First-principles data

Crystal & Space group & Case & Method & Remark & Result \\
\hline
orthorhombic TiSi$_2$ & Cmcm & Ti-rich by 0.2 at.% & RPBE + transition-state theory with r2SCAN vibrations & the same calculation in r2SCAN missed its lab check on diffusion in compounds; leaves out a mechanism that could be faster; a lower path may exist & activation energy for net-transport (not tracer) diffusion of Si along the b axis at 300 °C 1.67 eV; log₁₀ of the b-axis Si diffusivity for net mass transport (not the tracer diffusivity) in cm²/s at 100 °C -25.3; log₁₀ of the b-axis Si diffusivity for net mass transport (not the tracer diffusivity) in cm²/s at 300 °C -17.3; log₁₀ of the b-axis Si diffusivity for net mass transport (not the tracer diffusivity) in cm²/s at 400 °C -15.1 \\
orthorhombic ZrSi$_2$ & Cmcm & Si-rich by 0.2 at.% & RPBE + transition-state theory with r2SCAN vibrations & the same calculation in r2SCAN missed its lab check on diffusion in compounds; a lower path may exist & E$_a$ of Si net-transport diffusivity (not tracer) at 300 °C, ∥ c 1.87 eV; log10 of the mass-transport (non-tracer) diffusion coefficient of Si along the c axis in cm²/s at 100 °C -26.2; log10 of the mass-transport (non-tracer) diffusion coefficient of Si along the c axis in cm²/s at 300 °C -17.4; log10 of the mass-transport (non-tracer) diffusion coefficient of Si along the c axis in cm²/s at 400 °C -15.0 \\
orthorhombic NiSi & Pnma & ideal stoichiometry & RPBE + transition-state theory with r2SCAN vibrations & the same calculation in r2SCAN missed its lab check on diffusion in compounds; a lower path may exist & -d ln D/d(1/k$_{BT}$) at 300 °C, D being the net-transport (not tracer) diffusivity of Si along a 2.69 eV; log10 of the mass-transport (non-tracer) diffusion coefficient of Si along the a axis in cm²/s at 100 °C -37.4; log10 of the mass-transport (non-tracer) diffusion coefficient of Si along the a axis in cm²/s at 300 °C -24.7; log10 of the mass-transport (non-tracer) diffusion coefficient of Si along the a axis in cm²/s at 400 °C -21.2 \\
hexagonal NbSi$_2$ & P6$_2$22 & ideal stoichiometry & PBEsol + transition-state theory with r2SCAN vibrations & the same calculation in r2SCAN missed its lab check on diffusion in compounds; a lower path may exist & E$_a$ of Si net-transport diffusivity (not tracer) at 300 °C, ∥ c 3.34 eV; log10 of the mass-transport (non-tracer) diffusion coefficient of Si along the c axis in cm²/s at 100 °C -46.2; log10 of the mass-transport (non-tracer) diffusion coefficient of Si along the c axis in cm²/s at 300 °C -30.5; log10 of the mass-transport (non-tracer) diffusion coefficient of Si along the c axis in cm²/s at 400 °C -26.1 \\
orthorhombic TiSi & Pnma & Ti-rich by 0.2 at.% & r2SCAN + transition-state theory with r2SCAN vibrations & this method missed its lab check on diffusion in compounds; leaves out a mechanism that could be faster; a lower path may exist; uses lower magnetic states in which it wasn't relaxed & -d ln D/d(1/k$_{BT}$) at 300 °C, D being the net-transport (not tracer) diffusivity of Si along a 3.10 eV; log10 of the mass-transport (non-tracer) diffusion coefficient of Si along the a axis in cm²/s at 100 °C -45.0; log10 of the mass-transport (non-tracer) diffusion coefficient of Si along the a axis in cm²/s at 300 °C -30.2; log10 of the mass-transport (non-tracer) diffusion coefficient of Si along the a axis in cm²/s at 400 °C -26.2; frequency factor D$_0$ for net Si transport along a (not the tracer value) 0.001 cm²/s; activation volume for net-transport (non-tracer) diffusion of Si along the a axis 0.73 atomic volumes \\
orthorhombic HfSi$_2$ & Cmcm & Si-rich by 0.2 at.% & PBEsol + transition-state theory with r2SCAN vibrations & the same calculation in r2SCAN missed its lab check on diffusion in compounds; a lower path may exist & activation energy for net-transport (not tracer) diffusion of Si along the b axis at 300 °C 3.00 eV; log₁₀ of the b-axis Si diffusivity for net mass transport (not the tracer diffusivity) in cm²/s at 100 °C -40.8; log₁₀ of the b-axis Si diffusivity for net mass transport (not the tracer diffusivity) in cm²/s at 300 °C -26.7; log₁₀ of the b-axis Si diffusivity for net mass transport (not the tracer diffusivity) in cm²/s at 400 °C -22.8 \\
CoSi2 & Fm-3m & 0.2 at.% excess Si & RPBE + transition-state theory with r2SCAN vibrations & the same calculation in r2SCAN missed its lab check on diffusion in compounds; a lower path may exist & activation energy for net-transport (not tracer) diffusion of Si at 300 °C 2.30 eV \\
orthorhombic RhSi & Pnma & ideal stoichiometry & r2SCAN + transition-state theory with r2SCAN vibrations & this method missed its lab check on diffusion in compounds; a lower path may exist & activation energy for net-transport (not tracer) diffusion of Si along the b axis at 300 °C 3.05 eV; log₁₀ of the b-axis Si diffusivity for net mass transport (not the tracer diffusivity) in cm²/s at 100 °C -42.6; log₁₀ of the b-axis Si diffusivity for net mass transport (not the tracer diffusivity) in cm²/s at 300 °C -28.2; log₁₀ of the b-axis Si diffusivity for net mass transport (not the tracer diffusivity) in cm²/s at 400 °C -24.2; Arrhenius prefactor for net Si transport diffusivity (not tracer diffusivity) along b 0.04 cm²/s; activation volume ΔV* of the net-transport diffusion coefficient of Si along b (not the tracer coefficient) 0.85 atomic volumes \\
orthorhombic ZrSi & Cmcm & ideal stoichiometry & PBEsol + transition-state theory with r2SCAN vibrations & the same calculation in r2SCAN missed its lab check on diffusion in compounds; a lower path may exist & activation energy for net-transport (not tracer) diffusion of Si along the b axis at 300 °C 7.09 eV; log₁₀ of the b-axis Si diffusivity for net mass transport (not the tracer diffusivity) in cm²/s at 100 °C -93.1; log₁₀ of the b-axis Si diffusivity for net mass transport (not the tracer diffusivity) in cm²/s at 300 °C -59.7; log₁₀ of the b-axis Si diffusivity for net mass transport (not the tracer diffusivity) in cm²/s at 400 °C -50.4 \\
orthorhombic YSi & Cmcm & Si-rich by 0.2 at.% & RPBE + transition-state theory with r2SCAN vibrations & the same calculation in r2SCAN missed its lab check on diffusion in compounds; a lower path may exist & activation energy for net-transport (not tracer) diffusion of Si along the b axis at 300 °C 2.01 eV; log₁₀ of the b-axis Si diffusivity for net mass transport (not the tracer diffusivity) in cm²/s at 100 °C -32.6; log₁₀ of the b-axis Si diffusivity for net mass transport (not the tracer diffusivity) in cm²/s at 300 °C -23.1; log₁₀ of the b-axis Si diffusivity for net mass transport (not the tracer diffusivity) in cm²/s at 400 °C -20.5 \\
orthorhombic LuSi & Cmcm & Lu-rich by 0.2 at.% & PBEsol + transition-state theory with r2SCAN vibrations & the same calculation in r2SCAN missed its lab check on diffusion in compounds; a lower path may exist & -d ln D/d(1/k$_{BT}$) at 300 °C, D being the net-transport (not tracer) diffusivity of Si along a 3.61 eV; log10 of the mass-transport (non-tracer) diffusion coefficient of Si along the a axis in cm²/s at 100 °C -50.9; log10 of the mass-transport (non-tracer) diffusion coefficient of Si along the a axis in cm²/s at 300 °C -33.9; log10 of the mass-transport (non-tracer) diffusion coefficient of Si along the a axis in cm²/s at 400 °C -29.2 \\
orthorhombic ScSi & Cmcm & Sc-rich by 0.2 at.% & RPBE + transition-state theory with r2SCAN vibrations & the same calculation in r2SCAN missed its lab check on diffusion in compounds; a lower path may exist & E$_a$ of Si net-transport diffusivity (not tracer) at 300 °C, ∥ c 0.97 eV; log10 of the mass-transport (non-tracer) diffusion coefficient of Si along the c axis in cm²/s at 100 °C -16.0; log10 of the mass-transport (non-tracer) diffusion coefficient of Si along the c axis in cm²/s at 300 °C -11.4; log10 of the mass-transport (non-tracer) diffusion coefficient of Si along the c axis in cm²/s at 400 °C -10.1 \\
orthorhombic Ru$_2$Si & Pnma & Ru-rich by 0.2 at.% & PBEsol + transition-state theory with r2SCAN vibrations & the same calculation in r2SCAN missed its lab check on diffusion in compounds; a lower path may exist & activation energy for net-transport (not tracer) diffusion of Si along the b axis at 300 °C 3.69 eV; log₁₀ of the b-axis Si diffusivity for net mass transport (not the tracer diffusivity) in cm²/s at 100 °C -51.4; log₁₀ of the b-axis Si diffusivity for net mass transport (not the tracer diffusivity) in cm²/s at 300 °C -34.0; log₁₀ of the b-axis Si diffusivity for net mass transport (not the tracer diffusivity) in cm²/s at 400 °C -29.1 \\
orthorhombic Ni$_2$Si & Pnma & Si-rich by 0.2 at.% & RPBE + transition-state theory with r2SCAN vibrations & the same calculation in r2SCAN missed its lab check on diffusion in compounds; a lower path may exist & -d ln D/d(1/k$_{BT}$) at 300 °C, D being the net-transport (not tracer) diffusivity of Si along a 0.94 eV; log10 of the mass-transport (non-tracer) diffusion coefficient of Si along the a axis in cm²/s at 100 °C -20.9; log10 of the mass-transport (non-tracer) diffusion coefficient of Si along the a axis in cm²/s at 300 °C -15.9; log10 of the mass-transport (non-tracer) diffusion coefficient of Si along the a axis in cm²/s at 400 °C -14.7 \\
tetragonal W$_5$Si$_3$ & I4/mcm & W-rich by 0.2 at.% & r2SCAN + transition-state theory with r2SCAN vibrations & this method missed its lab check on diffusion in compounds; leaves out a mechanism that could be faster; a lower path may exist & E$_a$ of Si net-transport diffusivity (not tracer) at 300 °C, ⊥ c 5.78 eV; lg(D$_{⊥c}$/(cm²/s)) of Si, net-transport non-tracer diffusivity, T = 100 °C -80.8; lg(D$_{⊥c}$/(cm²/s)) of Si, net-transport non-tracer diffusivity, T = 300 °C -53.5; lg(D$_{⊥c}$/(cm²/s)) of Si, net-transport non-tracer diffusivity, T = 400 °C -46.0; D$_0$ of Si for net transport (not tracer), ⟂ c 0.002 cm²/s; activation volume for Si diffusion perpendicular to the c axis, net transport rather than tracer 1.23 atomic volumes \\
tetragonal Pt$_2$Si & I4/mmm & Si-rich by 0.2 at.% & PBEsol + transition-state theory with r2SCAN vibrations & the same calculation in r2SCAN missed its lab check on diffusion in compounds; a lower path may exist & E$_a$ of Si net-transport diffusivity (not tracer) at 300 °C, ⊥ c 0.87 eV; lg(D$_{⊥c}$/(cm²/s)) of Si, net-transport non-tracer diffusivity, T = 100 °C -18.4; lg(D$_{⊥c}$/(cm²/s)) of Si, net-transport non-tracer diffusivity, T = 300 °C -14.3; lg(D$_{⊥c}$/(cm²/s)) of Si, net-transport non-tracer diffusivity, T = 400 °C -13.2 \\